Q: What does r²SCAN+D3(BJ)-ATM give for the (110) surface of Mg3Y2 (space group P4/mmm) (7.9 Å film) (remark: doubtful: it includes the strain energy of another functional's geometry)?
A: The surface energy is 1.06 J/m2.

Task: estimate the HSE06 hybrid DFT result for Pt3AuZn2(110) (space group No. 123) (8.0 Å thick layer) (remark: doubtful: it includes the strain energy of another functional's geometry).
Answer: surface energy 1.56 J/m2

Q: What does HSE06 hybrid DFT give for HgGa4As4S(11-20) (space group No. 160) (4.0 Å thick layer) (remark: doubtful: the cells may differ in a second way, such as a distortion that only some of them made, so their differences needn't come from the stated change)?
A: The surface energy is 0.42 J/m2.

Q: What does r2SCAN meta-GGA give for YAgSe2(001) (space group No. 113) (12.8 Å thick layer)?
A: The surface energy is 0.50 J/m2.

Q: What does HSE06 hybrid DFT give for Cd2OSe(100) (space group No. 36) (5.6 Å thick layer) (remark: doubtful: it includes the strain energy of another functional's geometry)?
A: The surface energy is 0.56 J/m2.

Q: What does DFT (PBEsol) give for WCo3Al2(101) (space group No. 123) (10.5 Å thick layer)?
A: The surface energy is 3.11 J/m2.

Task: estimate the DFT (PBEsol) result for HfNi3Zn2(10-10) (space group No. 164) (7.2 Å thick layer).
Answer: surface energy 2.05 J/m2

Q: What does vdW-DF2 give for monoclinic V6C5(110) (space group No. 12) (8.4 Å thick layer) (remark: doubtful: it includes the strain energy of another functional's geometry)?
A: The surface energy is 2.44 J/m2.

Q: What does HSE06 hybrid DFT give for the (10-11) surface of Ti7Ni6 (space group R-3m) (4.1 Å film) (remark: doubtful: it includes the strain energy of another functional's geometry)?
A: The surface energy is 2.38 J/m2.

Task: estimate the MEAM (force field) result for the (10-11) surface of iridium (Ir) (space group No. 166) (11.7 Å thick layer).
Answer: surface energy 2.89 J/m2

Task: estimate the TM result for BaZrP2(11-20) (space group No. 166) (5.9 Å thick layer) (remark: doubtful: it includes the strain energy of another functional's geometry).
Answer: surface energy 1.09 J/m2

Task: estimate the rev-vdW-DF2 result for Ba4SbTe2Br(100) (space group No. 139) (13.8 Å thick layer) (remark: doubtful: it includes the strain energy of another functional's geometry).
Answer: surface energy 0.37 J/m2

Q: What does HSE06 hybrid DFT give for Na2LiCoH6(11-20) (space group No. 164) (10.0 Å thick layer)?
A: The surface energy is 0.40 J/m2.

Q: What does PET-MAD-S 1.6 (machine-learned potential) give for the (110) surface of Pt2PdB (space group Cmcm) (9.7 Å film)?
A: The surface energy is 1.84 J/m2.

Q: What does LDA (VWN) give for the (001) surface of AgCuAu2Sn2 (space group Immm) (13.5 Å film) (remark: doubtful: it includes the strain energy of another functional's geometry)?
A: The surface energy is 0.92 J/m2.

Q: What does DFT (PBEsol) give for AgInBi(110) (space group No. 216) (4.8 Å thick layer)?
A: The surface energy is 0.50 J/m2.

Q: What does r2SCAN meta-GGA give for the (10-10) surface of Sc2HfB6 (space group P6/mmm) (14.1 Å film)?
A: The surface energy is 3.15 J/m2.

Task: estimate the optB88-vdW result for L12 CoPt3(111) (4.4 Å thick layer) (remark: doubtful: it includes the strain energy of another functional's geometry).
Answer: surface energy 1.99 J/m2

Task: estimate the HSE06 hybrid DFT result for BaCd2(110) (space group No. 74) (4.4 Å thick layer) (remark: doubtful: it includes the strain energy of another functional's geometry).
Answer: surface energy 0.52 J/m2

Q: What does PBEsol+D3(BJ) give for SrAgGe3(100) (space group No. 107) (9.1 Å thick layer) (remark: doubtful: it includes the strain energy of another functional's geometry)?
A: The surface energy is 1.00 J/m2.

Task: estimate the HSE06 hybrid DFT result for Cs2HfCl4Br2(001) (space group No. 12) (12.2 Å thick layer).
Answer: surface energy 0.03 J/m2

Q: What does DFT (PBEsol) give for TiAuZn2(110) (space group No. 216) (8.8 Å thick layer)?
A: The surface energy is 1.42 J/m2.

Q: What does r2SCAN meta-GGA give for Ti2In3(110) (space group No. 83) (9.5 Å thick layer)?
A: The surface energy is 1.31 J/m2.

Q: What does r2SCAN meta-GGA give for RaCoN3(010) (space group No. 12) (6.7 Å thick layer)?
A: The surface energy is 0.48 J/m2.